Task: estimate the AMSET, without screening, in r2SCAN with spin-orbit coupling result for monoclinic Ba3In2P4 in C2/c, No. 15 (temperature: 600, carriers: electrons, doping: 19).
Answer: mobility of electrons at 600 K by AMSET 7 cm²/(V s), Seebeck coefficient with 10¹⁹ electrons per cm³ at 600 K by AMSET -477 μV/K and peak power factor with electrons at 600 K by AMSET 11.0 μW/(cm K²)

Task: estimate the AMSET without the carriers' screening of phonons (r2SCAN's bands fitted to HSE06's, with spin-orbit coupling) result for Ag2ZnGeS4 in Pc (temperature: 600, bands: hse06, carriers: electrons, doping: 19).
Answer: mobility of electrons at 600 K by AMSET 84 cm²/(V s), mobility of electrons at 600 K by AMSET along the second-best axis 82 cm²/(V s), share of polar phonons in the pure crystal's scattering of electrons at 600 K 94 %, rate at which polar phonons scatter electrons in the pure crystal at 600 K 85.4 per ps, mobility with 10¹⁹ electrons per cm³ at 600 K by AMSET 65 cm²/(V s) and conductivity with 10¹⁹ electrons per cm³ at 600 K by AMSET 103 S/cm

Task: estimate the AMSET without the carriers' screening of phonons (r2SCAN's bands fitted to HSE06's, with spin-orbit coupling) result for orthorhombic MgCd2Te3 in Imm2, No. 44 (temperature: 600, bands: hse06, carriers: electrons, doping: 19).
Answer: mobility of electrons at 600 K by AMSET 133 cm²/(V s), mobility of electrons at 600 K by AMSET along the second-best axis 130 cm²/(V s), share of polar phonons in the pure crystal's scattering of electrons at 600 K 96 %, rate at which polar phonons scatter electrons in the pure crystal at 600 K 83.4 per ps, mobility with 10¹⁹ electrons per cm³ at 600 K by AMSET 102 cm²/(V s) and conductivity with 10¹⁹ electrons per cm³ at 600 K by AMSET 164 S/cm

Task: estimate the AMSET without the carriers' screening of phonons (r2SCAN's bands fitted to HSE06's, with spin-orbit coupling) result for Ag2Ga2TeS3 in C2.
Answer: mobility of electrons at 600 K by AMSET 123 cm²/(V s), peak power factor with electrons at 600 K by AMSET 4.8 μW/(cm K²), Seebeck coefficient with 10¹⁹ electrons per cm³ at 600 K by AMSET -177 μV/K, peak figure of merit with electrons at 600 K for an assumed lattice 0.24, mobility of electrons at 600 K by AMSET along the second-best axis 120 cm²/(V s) and rate at which polar phonons scatter electrons in the pure crystal at 600 K 70.8 per ps

Task: estimate the AMSET without the carriers' screening of phonons (r2SCAN's bands fitted to HSE06's, with spin-orbit coupling) result for monoclinic BiScTe3 in P2/m, No. 10 (temperature: 600, bands: hse06, carriers: electrons, doping: 19).
Answer: mobility of electrons at 600 K by AMSET 37 cm²/(V s), mobility of electrons at 600 K by AMSET along the second-best axis 27 cm²/(V s), share of polar phonons in the pure crystal's scattering of electrons at 600 K 99 %, rate at which polar phonons scatter electrons in the pure crystal at 600 K 104.7 per ps, mobility with 10¹⁹ electrons per cm³ at 600 K by AMSET 33 cm²/(V s) and conductivity with 10¹⁹ electrons per cm³ at 600 K by AMSET 53 S/cm

Task: estimate the AMSET without the carriers' screening of phonons (r2SCAN's bands fitted to HSE06's, with spin-orbit coupling) result for BiSb3S6 in P21/m.
Answer: mobility of electrons at 600 K by AMSET 13 cm²/(V s), peak power factor with electrons at 600 K by AMSET 2.8 μW/(cm K²), Seebeck coefficient with 10¹⁹ electrons per cm³ at 600 K by AMSET -302 μV/K, peak figure of merit with electrons at 600 K for an assumed lattice 0.15, mobility of electrons at 600 K by AMSET along the second-best axis 11 cm²/(V s) and rate at which polar phonons scatter electrons in the pure crystal at 600 K 253.9 per ps

Task: estimate the AMSET without the carriers' screening of phonons (r2SCAN's bands fitted to HSE06's, with spin-orbit coupling) result for orthorhombic SrCaSn in Pnma, No. 62.
Answer: mobility of electrons at 600 K by AMSET 62 cm²/(V s), peak power factor with electrons at 600 K by AMSET 14.3 μW/(cm K²), Seebeck coefficient with 10¹⁹ electrons per cm³ at 600 K by AMSET -288 μV/K, peak figure of merit with electrons at 600 K for an assumed lattice 0.49, mobility of electrons at 600 K by AMSET along the second-best axis 30 cm²/(V s) and rate at which polar phonons scatter electrons in the pure crystal at 600 K 89.1 per ps

Task: estimate the AMSET without the carriers' screening of phonons (r2SCAN's bands fitted to HSE06's, without spin-orbit coupling) result for rhombohedral SrBi2Te4 in R-3m, No. 166 (temperature: 600, bands: hse06, carriers: electrons, doping: 19).
Answer: mobility of electrons at 600 K by AMSET 59 cm²/(V s), mobility of electrons at 600 K by AMSET along the second-best axis 78 cm²/(V s), share of polar phonons in the pure crystal's scattering of electrons at 600 K 96 %, rate at which polar phonons scatter electrons in the pure crystal at 600 K 116.8 per ps, mobility with 10¹⁹ electrons per cm³ at 600 K by AMSET 50 cm²/(V s) and conductivity with 10¹⁹ electrons per cm³ at 600 K by AMSET 80 S/cm

Task: estimate the AMSET without the carriers' screening of phonons (r2SCAN's bands fitted to HSE06's, with spin-orbit coupling) result for chalcopyrite CuBS2.
Answer: mobility of electrons at 600 K by AMSET 153 cm²/(V s), peak power factor with electrons at 600 K by AMSET 26.9 μW/(cm K²), Seebeck coefficient with 10¹⁹ electrons per cm³ at 600 K by AMSET -289 μV/K, peak figure of merit with electrons at 600 K for an assumed lattice 0.57, mobility of electrons at 600 K by AMSET along the second-best axis 175 cm²/(V s) and rate at which polar phonons scatter electrons in the pure crystal at 600 K 24.2 per ps

Task: estimate the AMSET without the carriers' screening of phonons (r2SCAN's bands fitted to HSE06's, with spin-orbit coupling) result for tetragonal Cu2GaBS4 in I-4, No. 82.
Answer: mobility of electrons at 600 K by AMSET 54 cm²/(V s), peak power factor with electrons at 600 K by AMSET 24.0 μW/(cm K²), Seebeck coefficient with 10¹⁹ electrons per cm³ at 600 K by AMSET -358 μV/K, peak figure of merit with electrons at 600 K for an assumed lattice 0.69, mobility of electrons at 600 K by AMSET along the second-best axis 63 cm²/(V s) and rate at which polar phonons scatter electrons in the pure crystal at 600 K 55.5 per ps

Task: estimate the AMSET without the carriers' screening of phonons (r2SCAN's bands fitted to HSE06's, with spin-orbit coupling) result for monoclinic Cu2CdSiSe2S2 in C2, No. 5.
Answer: mobility of electrons at 600 K by AMSET 114 cm²/(V s), peak power factor with electrons at 600 K by AMSET 5.3 μW/(cm K²), Seebeck coefficient with 10¹⁹ electrons per cm³ at 600 K by AMSET -189 μV/K, peak figure of merit with electrons at 600 K for an assumed lattice 0.26, mobility of electrons at 600 K by AMSET along the second-best axis 118 cm²/(V s) and rate at which polar phonons scatter electrons in the pure crystal at 600 K 70.4 per ps

Q: What does AMSET without the carriers' screening of phonons (r2SCAN's bands fitted to HSE06's, with spin-orbit coupling) give for chalcopyrite MgSiAs2?
A: The mobility of electrons at 600 K by AMSET is 115 cm²/(V s), the peak power factor with electrons at 600 K by AMSET is 19.3 μW/(cm K²), the Seebeck coefficient with 10¹⁹ electrons per cm³ at 600 K by AMSET is -262 μV/K, the peak figure of merit with electrons at 600 K for an assumed lattice is 0.47, the mobility of electrons at 600 K by AMSET along the second-best axis is 118 cm²/(V s) and the rate at which polar phonons scatter electrons in the pure crystal at 600 K is 39.6 per ps.

Q: What does AMSET, without screening, in r2SCAN with spin-orbit coupling give for cubic ZnSc2Se4 in Fd-3m, No. 227 (temperature: 600, carriers: electrons, doping: 19)?
A: The mobility of electrons at 600 K by AMSET is 48 cm²/(V s), the Seebeck coefficient with 10¹⁹ electrons per cm³ at 600 K by AMSET is -217 μV/K and the peak power factor with electrons at 600 K by AMSET is 3.7 μW/(cm K²).

Q: What does AMSET without the carriers' screening of phonons (r2SCAN's bands fitted to HSE06's, with spin-orbit coupling) give for trigonal CaAg2S2 in P-3m1, No. 164?
A: The mobility of electrons at 600 K by AMSET is 48 cm²/(V s), the peak power factor with electrons at 600 K by AMSET is 3.0 μW/(cm K²), the Seebeck coefficient with 10¹⁹ electrons per cm³ at 600 K by AMSET is -201 μV/K, the peak figure of merit with electrons at 600 K for an assumed lattice is 0.15, the mobility of electrons at 600 K by AMSET along the second-best axis is 44 cm²/(V s) and the rate at which polar phonons scatter electrons in the pure crystal at 600 K is 148.2 per ps.

Task: estimate the AMSET without the carriers' screening of phonons (r2SCAN's bands fitted to HSE06's, with spin-orbit coupling) result for trigonal Pb2Sb2Te4S in P-3m1, No. 164 (temperature: 600, bands: hse06, carriers: electrons, doping: 19).
Answer: mobility of electrons at 600 K by AMSET 233 cm²/(V s), mobility of electrons at 600 K by AMSET along the second-best axis 335 cm²/(V s), share of polar phonons in the pure crystal's scattering of electrons at 600 K 95 %, rate at which polar phonons scatter electrons in the pure crystal at 600 K 55.6 per ps, mobility with 10¹⁹ electrons per cm³ at 600 K by AMSET 163 cm²/(V s) and conductivity with 10¹⁹ electrons per cm³ at 600 K by AMSET 264 S/cm

Q: What does AMSET without the carriers' screening of phonons (r2SCAN's bands fitted to HSE06's, with spin-orbit coupling) give for tetragonal CdIn2GeN4 in I-42m, No. 121?
A: The mobility of electrons at 600 K by AMSET is 342 cm²/(V s), the peak power factor with electrons at 600 K by AMSET is 5.1 μW/(cm K²), the Seebeck coefficient with 10¹⁹ electrons per cm³ at 600 K by AMSET is -130 μV/K, the peak figure of merit with electrons at 600 K for an assumed lattice is 0.25, the mobility of electrons at 600 K by AMSET along the second-best axis is 318 cm²/(V s) and the rate at which polar phonons scatter electrons in the pure crystal at 600 K is 35.3 per ps.